First-principles data

compound	symmetry	system	functional	remark	result
fluorinated rutile SnO2(110), with 9.3 F per nm²	-	reaction Sn* + 4 F* + 4 HCl(g) → Sn vacancy + SnCl4(g) + 4 HF(g) at a top Sn atom (originally bonded to 5 O and 1 F), 1.29 nm² cell	ωB97M-V//r2SCAN+rVV10	r2SCAN+rVV10 missed its lab check on which materials etch; sensitive to the slab's thickness; the last uptake includes an O atom's return to its site	overall reaction energy per atom removed 4.41 eV
SiH-covered Mo(110)	-	slab cell with a surface area of 1.12 nm²	rev-vdW-DF2	the surface itself rearranges	average formation energy per adsorbate at a coverage of 15.2 nm⁻², relative to gas-phase SiH₄ and H₂ -0.90 eV
hydroxylated α-cristobalite SiO₂(101) (single silanols, 4.9 OH/nm²)	-	C atom (in a molecule with no bond to the surface; bonded to 3 C and Ru; one of 3 alike) of intact adsorbed (2,4-dimethylpentadienyl)(ethylcyclopentadienyl)ruthenium, surface coverage 0.61 nm⁻²	PBEsol ΔSCF on r2SCAN+rVV10 geometries	not checked against measurements	core-level C 1s binding-energy shift (relative to C bonded to 3 C and Ru in gaseous Ru(EtCp)(dmpd), 1.43, 1.43, 1.50 and 2.15 Å from its heavy neighbours) 0.18 eV
otherwise bare InP(001)-(2×4) with surface heterodimers	-	reaction Cl* → Cl(g) (desorption of a radical) at a surface In atom, one P neighbor left uncapped, A_cell = 2.77 nm²	RPBE//r2SCAN+rVV10	not checked against measurements	desorption energy (E_des) 2.63 eV
CoSi2	Fm-3m	free-standing 1.04 nm diameter [100] nanowire, 36 atoms per repeat, as Co12Si24	r²SCAN	magnetic here, unlike the bulk, perhaps spuriously	highest atom-resolved magnetic moment 1.51 μB; lowest signed atom-resolved magnetic moment (positive along the largest moment) -0.14 μB; signed sum of atomic magnetic moments in the 36-atom cell 3.68 μB
bilayer of a-SiO₂ on top of a-InGaZnO₄	-	In atom (bonded to 4 O at 1.95 to 2.19 Å; 3.0 Å from the defect's centre; 0.4 Å into the amorphous SiO2 from the interface) at an O vacancy with added F (charge +1; 1.3 Å into the amorphous InGaZnO4 from the interface) in a stack	HSE06 ΔSCF	atoms' shifts narrowly missed their lab check; one small model of the interface; includes a wider rearrangement of the stack	In 3d core-level shift (CLS) referenced to the same atom in the defect-free cell 0.91 eV
the aqueous cleavage of the W-O bond of WO2(OH)-OWO2OH (a cluster model of WO3) by HBr	-	3 further explicit waters, etchant at 1 mol/L, its parts already together, a path on which the metal first binds the new group	ωB97M-V/C-PCM//B3LYP-D4	this method missed its lab check; the metal has fewer neighbors than in many solids, so may react far more easily than its film; the metal may hold too few waters; ωB97M-V's barriers on metals are below measured ones; forms with a further bridge, which can be much lower, were left out	Δ‡G at 25 °C (greatest increase from the reactants or any preceding local minimum) 44.6 kJ/mol; log10 of the reaction rate per bond in 1/s from the Eyring equation at 25 °C with the preassociated etchant complex at 1 M 5.0
Si-doped wurtzite AlN with Si on 6.25% of cation sites and charge-compensating vacancies on 2.08% of cation sites	-	(0001) film, 0% epitaxial strain, one Al₄₄Si₃N₄₈ SQS supercell	r2SCAN+rVV10	not checked against measurements	open-circuit longitudinal sound velocity along the c axis 11.09 km s⁻¹